Simulation summary

* one hydrogen atom at an oxygen vacancy site in amorphous InGaZnO₄ with a low density of 5.53 g/cm³, mean of the values at the individual sites: HISS + transition-state theory with r2SCAN prefactors (remark: a learned potential made the glass; not checked against measurements) log10(rate/s⁻¹) at T = 100 °C, metal-bound H hopping to another metal by the lowest-barrier path, charge +1 -8.1, log10(rate/s⁻¹) at T = 250 °C, metal-bound H hopping to another metal by the lowest-barrier path, charge +1 -1.9, log10(rate/s⁻¹) at T = 400 °C, metal-bound H hopping to another metal by the lowest-barrier path, charge +1 1.6
* O vacancy filled by one H in amorphous In-Ga-Zn oxide, In:Ga:Zn atomic ratio 5:1:6, mean of the values at the individual sites: r2SCAN + transition-state theory (remark: a learned potential made the glass; not checked against measurements; in r2SCAN it would probably ionise first at some sites) lg(k/s⁻¹) at 100 °C of the lowest-barrier reaction turning metal-bound H into hydroxyl, q = +1 -0.1, lg(k/s⁻¹) at 250 °C of the lowest-barrier reaction turning metal-bound H into hydroxyl, q = +1 3.7, lg(k/s⁻¹) at 400 °C of the lowest-barrier reaction turning metal-bound H into hydroxyl, q = +1 5.8
* O vacancy filled by one H in amorphous In-Ga-Zn oxide, In:Ga:Zn atomic ratio 3:1:1, mean of the values at the individual sites: r2SCAN + transition-state theory (remark: a learned potential made the glass; not checked against measurements; in r2SCAN it would probably ionise first at some sites) log10(rate/s⁻¹) at T = 100 °C, metal-bound H hopping to another metal by the lowest-barrier path, charge +1 -5.3, log10(rate/s⁻¹) at T = 250 °C, metal-bound H hopping to another metal by the lowest-barrier path, charge +1 0.1, log10(rate/s⁻¹) at T = 400 °C, metal-bound H hopping to another metal by the lowest-barrier path, charge +1 3.0
* an O vacancy holding two H in amorphous Ga-Zn oxide (Ga:Zn = 1:5), mean over sites: r2SCAN + transition-state theory (remark: a learned potential made the glass; not checked against measurements) log10(rate/s⁻¹) at T = 100 °C, metal-bound H hopping to another metal by the lowest-barrier path, charge 0 4.7, log10(rate/s⁻¹) at T = 250 °C, metal-bound H hopping to another metal by the lowest-barrier path, charge 0 7.1, log10(rate/s⁻¹) at T = 400 °C, metal-bound H hopping to another metal by the lowest-barrier path, charge 0 8.5
* an O vacancy in amorphous In-Zn oxide (In:Zn = 1:3), mean over sites: HSE06 + transition-state theory with r2SCAN prefactors (remark: a learned potential made the glass; not checked against measurements) log10 of the vacancy jump rate in Hz at 100 °C, lowest-barrier jump, charge state +2 5.4, log10 of the vacancy jump rate in Hz at 250 °C, lowest-barrier jump, charge state +2 7.6, log10 of the vacancy jump rate in Hz at 400 °C, lowest-barrier jump, charge state +2 8.8
* an interstitial H2 molecule in amorphous Ga-Zn oxide (Ga:Zn = 1:2), mean over sites beside voids: HISS + transition-state theory with r2SCAN prefactors (remark: a learned potential made the glass; not checked against measurements) log₁₀(k/s⁻¹), H₂ to M–H + hydroxyl via the lowest barrier, charge state 0, 100 °C 5.3, log₁₀(k/s⁻¹), H₂ to M–H + hydroxyl via the lowest barrier, charge state 0, 250 °C 7.0, log₁₀(k/s⁻¹), H₂ to M–H + hydroxyl via the lowest barrier, charge state 0, 400 °C 8.0
* interstitial H₂ molecule in a-InZnO with In:Zn = 2:1, averaged over void-adjacent sites: HISS + transition-state theory with r2SCAN prefactors (remark: a learned potential made the glass; not checked against measurements; only 4 of 8 sites gave a value) log₁₀(k/s⁻¹), H₂ to M–H + hydroxyl via the lowest barrier, charge state 0, 100 °C 4.6, log₁₀(k/s⁻¹), H₂ to M–H + hydroxyl via the lowest barrier, charge state 0, 250 °C 6.7, log₁₀(k/s⁻¹), H₂ to M–H + hydroxyl via the lowest barrier, charge state 0, 400 °C 7.8
* H interstitial in amorphous In-Ga-Zn-O (In:Ga:Zn = 3:2:1), mean of the values at the individual sites: HSE06 (relaxed in HSE06) + transition-state theory with r2SCAN prefactors (remark: a learned potential made the glass; not checked against measurements; in r2SCAN it would probably ionise first at some sites) log10(rate/s⁻¹) at T = 100 °C, metal-bound H hopping to another metal by the lowest-barrier path, charge -1 3.0, log10(rate/s⁻¹) at T = 250 °C, metal-bound H hopping to another metal by the lowest-barrier path, charge -1 5.8, log10(rate/s⁻¹) at T = 400 °C, metal-bound H hopping to another metal by the lowest-barrier path, charge -1 7.4
* an O vacancy holding two H in amorphous Ga2O3, mean over sites: HSE06 + transition-state theory with r2SCAN prefactors (remark: a learned potential made the glass; not checked against measurements) log10(rate/s⁻¹) at T = 100 °C, metal-bound H hopping to another metal by the lowest-barrier path, charge 0 1.2, log10(rate/s⁻¹) at T = 250 °C, metal-bound H hopping to another metal by the lowest-barrier path, charge 0 4.6, log10(rate/s⁻¹) at T = 400 °C, metal-bound H hopping to another metal by the lowest-barrier path, charge 0 6.5
* V_O in amorphous In-Ga-O (In:Ga = 1:5 at. ratio), mean of the values at the individual sites: HSE06 (relaxed in HSE06) + transition-state theory with r2SCAN prefactors (remark: a learned potential made the glass; not checked against measurements) log10 of the vacancy jump rate in Hz at 100 °C, lowest-barrier jump, charge state +2 3.2, log10 of the vacancy jump rate in Hz at 250 °C, lowest-barrier jump, charge state +2 6.0, log10 of the vacancy jump rate in Hz at 400 °C, lowest-barrier jump, charge state +2 7.6
* an O vacancy holding two H in amorphous In-Ga-Zn oxide (In:Ga:Zn = 4:1:1), mean over sites: DD-PBE0 + transition-state theory with r2SCAN prefactors (remark: a learned potential made the glass; not checked against measurements; in r2SCAN it would probably ionise first at some sites) log10(rate/s⁻¹) at T = 100 °C, metal-bound H hopping to another metal by the lowest-barrier path, charge 0 0.8, log10(rate/s⁻¹) at T = 250 °C, metal-bound H hopping to another metal by the lowest-barrier path, charge 0 4.3, log10(rate/s⁻¹) at T = 400 °C, metal-bound H hopping to another metal by the lowest-barrier path, charge 0 6.2
* an O vacancy holding one H in amorphous Ga-Zn oxide (Ga:Zn = 1:1), mean over sites: HISS + transition-state theory with r2SCAN prefactors (remark: a learned potential made the glass; not checked against measurements) lg(k/s⁻¹) at 100 °C of the lowest-barrier reaction turning metal-bound H into hydroxyl, q = +1 -8.5, lg(k/s⁻¹) at 250 °C of the lowest-barrier reaction turning metal-bound H into hydroxyl, q = +1 -2.3, lg(k/s⁻¹) at 400 °C of the lowest-barrier reaction turning metal-bound H into hydroxyl, q = +1 1.3
* V_O in amorphous In-Ga-O (In:Ga = 3:1 at. ratio), mean of the values at the individual sites: HSE06 + transition-state theory with r2SCAN prefactors (remark: a learned potential made the glass; not checked against measurements) log10 of the vacancy jump rate in Hz at 100 °C, lowest-barrier jump, charge state +2 6.2, log10 of the vacancy jump rate in Hz at 250 °C, lowest-barrier jump, charge state +2 8.1, log10 of the vacancy jump rate in Hz at 400 °C, lowest-barrier jump, charge state +2 9.2
* H_O in a-InZnO (In:Zn = 1:1), mean of the values at the individual sites: r2SCAN + transition-state theory (remark: a learned potential made the glass; not checked against measurements; only 9 of 21 sites gave a value; in r2SCAN it would probably ionise first at some sites) log10(rate/s⁻¹) at T = 100 °C, metal-bound H hopping to another metal by the lowest-barrier path, charge +1 -5.1, log10(rate/s⁻¹) at T = 250 °C, metal-bound H hopping to another metal by the lowest-barrier path, charge +1 0.3, log10(rate/s⁻¹) at T = 400 °C, metal-bound H hopping to another metal by the lowest-barrier path, charge +1 3.2
* V_O defect in amorphous In-Ga-Zn oxide, In/Ga/Zn = 1/3/2, mean of the values at the individual sites: DD-PBE0 + transition-state theory with r2SCAN prefactors (remark: a learned potential made the glass; not checked against measurements) log10 of the vacancy jump rate in Hz at 100 °C, lowest-barrier jump, charge state +2 4.1, log10 of the vacancy jump rate in Hz at 250 °C, lowest-barrier jump, charge state +2 6.6, log10 of the vacancy jump rate in Hz at 400 °C, lowest-barrier jump, charge state +2 8.0
* interstitial H₂ molecule in amorphous In-Ga-Zn oxide (In:Ga:Zn = 1:1:4), averaged over void-adjacent sites: HISS + transition-state theory with r2SCAN prefactors (remark: a learned potential made the glass; not checked against measurements) log10 k for the minimum-barrier hop of H₂ to a new site (k in s⁻¹), q = 0, at 100 °C -0.2, log10 k for the minimum-barrier hop of H₂ to a new site (k in s⁻¹), q = 0, at 250 °C 3.3, log10 k for the minimum-barrier hop of H₂ to a new site (k in s⁻¹), q = 0, at 400 °C 5.3
* H interstitial in amorphous In-Ga-Zn-O (In:Ga:Zn = 1:3:6), mean of the values at the individual sites: DD-PBE0 + transition-state theory with r2SCAN prefactors (remark: a learned potential made the glass; not checked against measurements; only 15 of 32 sites gave a value; a larger cell would probably lower r2SCAN's barrier at most sites) lg(k/s⁻¹) at 100 °C of the lowest-barrier reaction turning metal-bound H into hydroxyl, q = -1 -3.0, lg(k/s⁻¹) at 250 °C of the lowest-barrier reaction turning metal-bound H into hydroxyl, q = -1 1.6, lg(k/s⁻¹) at 400 °C of the lowest-barrier reaction turning metal-bound H into hydroxyl, q = -1 4.2
* interstitial hydrogen in amorphous gallium zinc oxide (Ga:Zn = 5:1), mean of the values at the individual sites: HSE06 + transition-state theory with r2SCAN prefactors (remark: a learned potential made the glass; not checked against measurements) lg(k/s⁻¹) at 100 °C of the lowest-barrier reaction turning metal-bound H into hydroxyl, q = -1 -3.0, lg(k/s⁻¹) at 250 °C of the lowest-barrier reaction turning metal-bound H into hydroxyl, q = -1 1.7, lg(k/s⁻¹) at 400 °C of the lowest-barrier reaction turning metal-bound H into hydroxyl, q = -1 4.3
* an O vacancy holding two H in amorphous Ga-Zn oxide (Ga:Zn = 2:1), mean over sites: HSE06 (relaxed in HSE06) + transition-state theory with r2SCAN prefactors (remark: a learned potential made the glass; not checked against measurements) lg of the lowest-barrier 2 metal–H → H₂ rate in s⁻¹, 0 charge state, 100 °C -5.0, lg of the lowest-barrier 2 metal–H → H₂ rate in s⁻¹, 0 charge state, 250 °C 0.2, lg of the lowest-barrier 2 metal–H → H₂ rate in s⁻¹, 0 charge state, 400 °C 3.1
* O vacancy occupied by two H in amorphous In-Ga-Zn oxide with In:Ga:Zn = 2:1:2, mean of the values at the individual sites: HSE06 (relaxed in HSE06) + transition-state theory with r2SCAN prefactors (remark: a learned potential made the glass; not checked against measurements; a larger cell would probably lower r2SCAN's barrier at some sites) log10(Γ/s⁻¹) of the minimum-barrier 2 H(metal) → H(metal) + hydroxyl transition, q = 0, T = 100 °C -2.5, log10(Γ/s⁻¹) of the minimum-barrier 2 H(metal) → H(metal) + hydroxyl transition, q = 0, T = 250 °C 2.0, log10(Γ/s⁻¹) of the minimum-barrier 2 H(metal) → H(metal) + hydroxyl transition, q = 0, T = 400 °C 4.5
* an interstitial H2 molecule in amorphous In-Ga oxide (In:Ga = 1:2), mean over sites beside voids: r2SCAN + transition-state theory (remark: a learned potential made the glass; not checked against measurements) log₁₀(k/s⁻¹), H₂ to M–H + hydroxyl via the lowest barrier, charge state 0, 100 °C 3.9, log₁₀(k/s⁻¹), H₂ to M–H + hydroxyl via the lowest barrier, charge state 0, 250 °C 6.3, log₁₀(k/s⁻¹), H₂ to M–H + hydroxyl via the lowest barrier, charge state 0, 400 °C 7.6
* interstitial H₂ molecule in amorphous In-Ga-Zn oxide (In:Ga:Zn = 5:1:3), averaged over void-adjacent sites: r2SCAN + transition-state theory (remark: a learned potential made the glass; not checked against measurements) log₁₀(k/s⁻¹), H₂ to M–H + hydroxyl via the lowest barrier, charge state 0, 100 °C 7.5, log₁₀(k/s⁻¹), H₂ to M–H + hydroxyl via the lowest barrier, charge state 0, 250 °C 8.9, log₁₀(k/s⁻¹), H₂ to M–H + hydroxyl via the lowest barrier, charge state 0, 400 °C 9.6
* interstitial H₂ molecule in a-InZnO with In:Zn = 1:2, averaged over void-adjacent sites: HSE06 + transition-state theory with r2SCAN prefactors (remark: a learned potential made the glass; not checked against measurements) log10 k for the minimum-barrier hop of H₂ to a new site (k in s⁻¹), q = 0, at 100 °C -2.9, log10 k for the minimum-barrier hop of H₂ to a new site (k in s⁻¹), q = 0, at 250 °C 1.5, log10 k for the minimum-barrier hop of H₂ to a new site (k in s⁻¹), q = 0, at 400 °C 3.9
* V_O defect in amorphous In-Ga-Zn oxide, In/Ga/Zn = 10/1/1, mean of the values at the individual sites: r2SCAN + transition-state theory (remark: a learned potential made the glass; not checked against measurements) log10 of the vacancy jump rate in Hz at 100 °C, lowest-barrier jump, charge state +2 6.9, log10 of the vacancy jump rate in Hz at 250 °C, lowest-barrier jump, charge state +2 8.7, log10 of the vacancy jump rate in Hz at 400 °C, lowest-barrier jump, charge state +2 9.6
* O vacancy with two H inside, in amorphous InGaO (cation ratio In:Ga = 1:1), mean of the values at the individual sites: DD-PBE0 + transition-state theory with r2SCAN prefactors (remark: a learned potential made the glass; not checked against measurements) log10(rate/s⁻¹) at T = 100 °C, metal-bound H hopping to another metal by the lowest-barrier path, charge 0 -5.0, log10(rate/s⁻¹) at T = 250 °C, metal-bound H hopping to another metal by the lowest-barrier path, charge 0 0.2, log10(rate/s⁻¹) at T = 400 °C, metal-bound H hopping to another metal by the lowest-barrier path, charge 0 3.1
* O vacancy occupied by two H in amorphous In-Ga-Zn oxide with In:Ga:Zn = 4:2:3, mean of the values at the individual sites: HISS + transition-state theory with r2SCAN prefactors (remark: a learned potential made the glass; not checked against measurements; in r2SCAN it would probably ionise first at some sites; a larger cell would probably lower r2SCAN's barrier at most sites) lg of the lowest-barrier 2 metal–H → H₂ rate in s⁻¹, 0 charge state, 100 °C -8.6, lg of the lowest-barrier 2 metal–H → H₂ rate in s⁻¹, 0 charge state, 250 °C -2.3, lg of the lowest-barrier 2 metal–H → H₂ rate in s⁻¹, 0 charge state, 400 °C 1.3
* V_O defect in amorphous In-Ga-Zn oxide, In/Ga/Zn = 3/1/2, mean of the values at the individual sites: r2SCAN + transition-state theory (remark: a learned potential made the glass; not checked against measurements) log10 of the vacancy jump rate in Hz at 100 °C, lowest-barrier jump, charge state +2 4.6, log10 of the vacancy jump rate in Hz at 250 °C, lowest-barrier jump, charge state +2 7.0, log10 of the vacancy jump rate in Hz at 400 °C, lowest-barrier jump, charge state +2 8.3
* interstitial H₂ molecule in amorphous In-Ga-Zn oxide (In:Ga:Zn = 1:4:1), averaged over void-adjacent sites: DD-PBE0 + transition-state theory with r2SCAN prefactors (remark: a learned potential made the glass; not checked against measurements) log10 k for the minimum-barrier hop of H₂ to a new site (k in s⁻¹), q = 0, at 100 °C -3.2, log10 k for the minimum-barrier hop of H₂ to a new site (k in s⁻¹), q = 0, at 250 °C 1.3, log10 k for the minimum-barrier hop of H₂ to a new site (k in s⁻¹), q = 0, at 400 °C 3.7
* amorphous In₂O₃ containing an H_i defect, mean of the values at the individual sites: DD-PBE0 + transition-state theory with r2SCAN prefactors (remark: a learned potential made the glass; not checked against measurements; in r2SCAN it would probably ionise first at most sites; a larger cell would probably lower r2SCAN's barrier at some sites) log10(rate/s⁻¹) at T = 100 °C, metal-bound H hopping to another metal by the lowest-barrier path, charge -1 2.7, log10(rate/s⁻¹) at T = 250 °C, metal-bound H hopping to another metal by the lowest-barrier path, charge -1 5.7, log10(rate/s⁻¹) at T = 400 °C, metal-bound H hopping to another metal by the lowest-barrier path, charge -1 7.3
* H interstitial in amorphous In-Ga-Zn-O (In:Ga:Zn = 2:2:1), mean of the values at the individual sites: HSE06 + transition-state theory with r2SCAN prefactors (remark: a learned potential made the glass; not checked against measurements; in r2SCAN it would probably ionise first at some sites) log10(rate/s⁻¹) at T = 100 °C, metal-bound H hopping to another metal by the lowest-barrier path, charge -1 4.4, log10(rate/s⁻¹) at T = 250 °C, metal-bound H hopping to another metal by the lowest-barrier path, charge -1 6.9, log10(rate/s⁻¹) at T = 400 °C, metal-bound H hopping to another metal by the lowest-barrier path, charge -1 8.2
* O vacancy with two H inside, in amorphous InZnO (cation ratio In:Zn = 1:5), mean of the values at the individual sites: HSE06 + transition-state theory with r2SCAN prefactors (remark: a learned potential made the glass; not checked against measurements; in r2SCAN it would probably ionise first at some sites; a larger cell would probably lower r2SCAN's barrier at most sites) lg of the lowest-barrier 2 metal–H → H₂ rate in s⁻¹, 0 charge state, 100 °C -4.2, lg of the lowest-barrier 2 metal–H → H₂ rate in s⁻¹, 0 charge state, 250 °C 0.9, lg of the lowest-barrier 2 metal–H → H₂ rate in s⁻¹, 0 charge state, 400 °C 3.8
* V_O defect in amorphous In-Ga-Zn oxide, In/Ga/Zn = 1/1/2, mean of the values at the individual sites: DD-PBE0 + transition-state theory with r2SCAN prefactors (remark: a learned potential made the glass; not checked against measurements; in r2SCAN it would probably ionise first at most sites; a larger cell would probably lower r2SCAN's barrier at some sites) log10 of the vacancy jump rate in Hz at 100 °C, lowest-barrier jump, charge state 0 -11.7, log10 of the vacancy jump rate in Hz at 250 °C, lowest-barrier jump, charge state 0 -4.3, log10 of the vacancy jump rate in Hz at 400 °C, lowest-barrier jump, charge state 0 -0.3